- Rb2AuAs in Cmcm: r2SCAN meta-GGA electronic permittivity 6.12